Calculated properties

According to TPSS, WSi (No. 198) has an average DOS within approximately ±0.2 eV of the Fermi level of 0.574 states/eV per atom.